Computed values

When a defect pair of substitutional tantalum on the hafnium site and a hydrogen interstitial defect (Ta_Hf–H_i) in hafnium zirconium oxide HfZrO4 in Pc (polar orthorhombic phase, Hf and Zr in alternate (001) planes, charge -1, spin 1/2, about C1 symmetry, nucleus: Zr with 7 O at 2.03 to 2.27 Å, 3.42 Å from the atom with the most spin) is calculated with HSE06 (remark: hardly checked against measurements for such a metal; the isotropic part is numerically unsure by about 3 MHz; the isotropic part lacks core polarization), the ⁹¹Zr principal hyperfine coupling constant of smallest magnitude is -8.42 MHz, the zirconium-91 principal hyperfine coupling (intermediate in magnitude) is -10.2 MHz and the largest-magnitude principal value of the ⁹¹Zr hyperfine tensor is -10.6 MHz.
We ran PBEsol on HSE06 geometries on a defect pair of substitutional aluminum on the silicon site and substitutional lanthanum on the hafnium site (AlSi–LaHf) in HfO4Si in I41/amd (charge -1, spin 1/2, about C1 symmetry, nucleus: O with 1 Al at 1.69 Å, 1 Hf at 2.02 Å and 1 La at 2.35 Å, 2.47 Å from the atom with the most spin) and found that its ¹⁷O A_iso is -4.41 MHz, its anisotropic ¹⁷O hyperfine coupling constant b (A∥ = a + 2b) is -24.1 MHz, its CQ(¹⁷O) is 2.84 MHz and its ∫(ρ↑ − ρ↓) dV over the atom's Voronoi cell is 0.147 electrons.
When interstitial O near the interface of amorphous SiO2 on amorphous InGaZnO4 (1.8 Å into the amorphous SiO2 from interface 1, bonded to 2 Si at charge +2, bonded to 2 Si at charge -2, Fermi level at the VBM of amorphous InGaZnO4, against O2 molecules) is calculated with HISS (remark: one site in one model; includes a wider rearrangement of the stack; the defect moves or rebonds away from this site; not converged with the cell's size; an unsure charge correction; its depth differs with its charge; not checked against measurements), the defect formation energy in charge state +2 is -1.32 eV.
We ran r2SCAN molecular dynamics on the oxygen recoil atom in indium gallium zinc oxide InGaZnO4 (layered, Ga/Zn-ordered structure, axes b < a < c, bonded to 2 Ga and 2 Zn, 182-atom cell at 0 K, kicked about 3° off the line of one of its bonds, away from that neighbour, 62° from pointing at a bonded neighbour, 102° from the c axis, on a line that passes 1.0 Å from the O atom 4.2 Å ahead, one trajectory after a recoil of 15.7 eV) (remark: may be off, as a trajectory didn't conserve energy well; may depend on the k-points and the cell's size) and found that its potential energy relative to the perfect crystal at 27.48 fs is 11.24 eV, its potential energy relative to the perfect crystal at 42.66 fs is 9.07 eV, its potential energy relative to the perfect crystal at 63.37 fs is 10.48 eV, its potential energy relative to the perfect crystal at 94.01 fs is 11.50 eV, its potential energy relative to the perfect crystal at 142 fs is 10.11 eV and its potential energy relative to the perfect crystal at 208.6 fs is 9.97 eV.
When cleavage fracture on (110) planes in cadmium sulfide CdS in F-43m (cut between atomic planes 2.08 Å apart, with Cd and S outermost on both sides) is calculated with r²SCAN, the traction at a rigid opening displacement of 0.15 Å is 5.39 GPa, the traction at a rigid opening displacement of 0.3 Å is 8.36 GPa, the traction at a rigid opening displacement of 0.45 Å is 9.65 GPa, the traction at a rigid opening displacement of 0.56 Å is 9.86 GPa, the traction at a rigid opening displacement of 0.6 Å is 9.83 GPa and the traction at a rigid opening displacement of 0.8 Å is 9.09 GPa.
When a Zn atom (bonded to 4 O; 3.92 Å from the defect) at an O vacancy with one H 3.2 Å away (charge -1; as H on metal; the missing O was bonded to 4 Zn; the metals nearest to the vacant site are Zn at 1.5 Å, Zn at 1.6 Å, Zn at 2.0 Å, Zn at 2.7 Å and Zn at 3.2 Å) in amorphous oxide of In and Zn in the atomic ratio 1:3 is calculated with r²SCAN (remark: such values missed their lab check; a learned potential made the glass; it may ionize in a larger cell; metals trap two of the electrons, and in HSE06 such forms are almost never as stable as charge +1), the ⁶⁷Zn NMR quadrupolar coupling parameter C_Q is 19.1 MHz and the asymmetry parameter η of the electric field gradient tensor is 0.35.
We ran HSE06 ΔSCF on r2SCAN+rVV10 geometries on a surface O atom (bonded to H and 2 La; 0.2 Å above the adsorbate-free surface's top heavy atom) beside reacted XeF2 (split into Xe (with no bond to the surface) and 2 × F (on La)) on hydroxylated hexagonal La2O3(0001), with 10.0 OH per nm² (coverage 0.83 per nm²) (remark: its lab check passed, but had no case like this; one of several forms of this termination; the surface is metastable, as it has a lower form; other products may be lower; a little less sure, as it converged slowly) and found that its BE(O 1s) relative to E_vac of the surface prior to adsorption (single-line experimental calibration) is 534.04 eV.
We ran r²SCAN on an In atom (bonded to 6 O at 2.10 to 2.41 Å) in amorphous indium gallium zinc oxide with an atomic ratio of In:Ga:Zn = 4:1:1 (defect-free, quenched sample 6) (remark: such values missed their lab check, which had only other elements; a learned potential made the glass) and found that its ¹¹⁵In quadrupole coupling C_Q (eQV_zz/h) is 199 MHz and its asymmetry parameter η of the electric field gradient tensor is 0.32.